| Formula | Case | Theory | Remark | Result |
|---|---|---|---|---|
| Si(100)(2×1)-F, one F atop each dimer atom | etch step F2(g) → F (on a further Si and a further Si) + F (on its neighbour Si), with the surface's Si-Si parted (the first reaction of F2 near the Si-Si dimer bond of (*Ge)(*Si)(*SiF)SiF; Ge in place of one of the site's Si neighbours), 1.18 nm^2 surface supercell | rev-vdW-DF2//r²SCAN+rVV10 | not checked against measurements | pre-reaction adsorption energy, negative for a bound state -0.09 eV; reaction energy from the separated reactants to the product -6.42 eV |
| H-terminated Ge(001)-(2×1) | reaction SiH2Cl2(g) + H* → SiHCl2* + H2(g) (exchange with a surface group; the two bonds swap partners) at a surface Ge atom, periodic surface cell, 2.56 nm² | r²SCAN+rVV10 | not checked against measurements | adsorption energy prior to reaction, negative for binding -0.27 eV; E(separated products) − E(separated reactants) -0.43 eV; reaction energy from separated reactants to adsorbed products, before desorption -0.50 eV; desorption energy of the volatile product 0.07 eV |
| AlN(0001) surface with hydrogen adatoms | reaction SiH4(g) + H* → SiH3* + H2(g) (exchange with a surface group; the molecule's H atom bonds to the surface group's H atom, and the rest of the molecule stays on the surface) at a surface Al atom, 3/4 ML H, 1.00 nm² supercell | ωB97M-V//r²SCAN+rVV10 | not checked against measurements | adsorption energy prior to reaction, negative for binding -0.95 eV; E(separated products) − E(separated reactants) -0.35 eV; reaction energy from separated reactants to adsorbed products, before desorption -0.77 eV; desorption energy of the volatile product 0.42 eV |
| OH-terminated α-cristobalite SiO₂(101), 4.9 single SiOH/nm² | reaction O-SiH3* + H2O → O-SiH2(OH)* + H2 (co-reactant's ligand exchange; following O-H* + SiH3(NiPr2) → O-SiH3* + HNiPr2; the grafted Si is bonded to one O of the surface), periodic surface cell, 1.63 nm² | RPBE//r²SCAN+rVV10 | not checked against measurements | adsorption energy prior to reaction, negative for binding -0.38 eV; E(separated products) − E(separated reactants) -0.98 eV; energy of reaction from isolated reactants to isolated products, at the best site identified -1.04 eV; reaction energy from separated reactants to adsorbed products, before desorption -0.97 eV; desorption energy of the volatile product -0.01 eV |
| Si(001)-(2×1):H with one Ge atom immediately below the reaction site, which is itself not part of the H coverage | reaction SiHCl3(g) → SiHCl2* + Cl* (dissociative adsorption) at the two atoms of one dimer (bare Si and bare Si), periodic surface cell, 2.36 nm² | RPBE//r²SCAN+rVV10 | not checked against measurements | adsorption energy prior to reaction, negative for binding 0.17 eV; reaction energy relative to the separated reactants -1.51 eV |
| hydrogen-covered 4H-SiC(0001̄) | reaction AlCH3(g) + H* → AlH(CH3)* (insertion in a surface bond) at a surface C atom, periodic surface cell, 0.98 nm² | rev-vdW-DF2//r²SCAN+rVV10 | not checked against measurements | adsorption energy prior to reaction, negative for binding -0.26 eV; reaction energy relative to the separated reactants -1.58 eV |
| H-covered InP(001), 2×2 reconstructed | reaction SiH4(g) + H* → SiH3* + H2(g) (exchange with a surface group; the molecule's H atom bonds to the surface group's H atom, and the rest of the molecule stays on the surface) at a surface P atom, dimers with one H each, 1.39 nm² simulation cell | rev-vdW-DF2//r²SCAN+rVV10 | not checked against measurements | adsorption energy prior to reaction, negative for binding -0.26 eV; E(separated products) − E(separated reactants) 0.22 eV; reaction energy from separated reactants to adsorbed products, before desorption 0.18 eV; desorption energy of the volatile product 0.04 eV |
| (0001) surface of β-Si₃N₄ terminated by NH₂ (6.0 nm⁻²) and NH (6.0 nm⁻²) | etch step (*N)2TiF2 + HF(g) → (*N)TiF3 + *NH (HF breaking the Ti-N back bond; once the site has reacted with 1 HF; Ti in place of the reacting Si atom; the site also has a dative bond to *NH2), supercell cross-section 1.50 nm² | HSE06-D3(BJ)//r²SCAN+rVV10 | not checked against measurements; a lower adsorbed state, with the proton already passed, may exist | pre-reaction adsorption energy (negative = favorable) -0.68 eV |
| H-covered GaN(0001) | reaction InCH3(g) + H* → InH(CH3)* (insertion in a surface bond) at a surface Ga atom, H on three top atoms in four, 1.05 nm² cell | r²SCAN+rVV10 | not checked against measurements | adsorption energy prior to reaction, negative for binding -2.35 eV |
| hydroxyl-terminated α-Al₂O₃(0001), 15.3 bridging OH per nm² | reaction O-H* + MoOCl4 → O-MoOCl3* + HCl (first ligand exchange), periodic surface cell, 1.37 nm² | HSE06-D3(BJ)//r²SCAN+rVV10 | not checked against measurements | adsorption energy prior to reaction, negative for binding -1.01 eV; E(separated products) − E(separated reactants) -0.51 eV; energy of reaction from isolated reactants to isolated products, at the best site identified -1.05 eV; reaction energy from separated reactants to adsorbed products, before desorption -1.07 eV; desorption energy of the volatile product 0.56 eV |
| Ir (111) surface, no adsorbates | etch step NF3(g) → F (on 1 Ir) + NF2 (on 1 Ir) (NF3 breaking its N-F bond), 1.02 nm^2 surface supercell | RPBE//r²SCAN+rVV10 | not checked against measurements | pre-reaction adsorption energy, negative for a bound state 0.48 eV; reaction energy from the separated reactants to the product -1.06 eV |
| clean Si(001)-(2×1) with a subsurface P atom under the reaction site | reaction AsH3(g) → AsH2* + H* (dissociative adsorption) at the two atoms of one dimer (bare Si and bare Si), periodic surface cell, 2.36 nm² | HSE06-D3(BJ)//r²SCAN+rVV10 | not checked against measurements; its electronic state is in doubt; the adsorbed state is at another site | adsorption energy prior to reaction, negative for binding -1.20 eV |